DFT results

Compound	System	Method	Remark	Result
tricarbonyl(1,3-cyclohexadiene)ruthenium adsorbed on bare θ-TaN(0001), ending in Ta	coverage 1.12 per nm², intact	vdW-DF2	the same calculation in r2SCAN+rVV10 missed its lab check; the surface is metastable, as it has a lower form	adsorption energy, defined as E(adsorbate/surface) − E(surface) − E(free adsorbate) -4.88 eV
the gas-phase dissociative ionization e⁻ + Me2NNH2 → (CH3)2NNH + H⁺ + 2 e⁻	parent molecule: 1,1-dimethylhydrazine	CCSD(T)//ωB97X-D3(BJ)	-	minimum energy thermochemically required for the reaction at 0 K 17.02 eV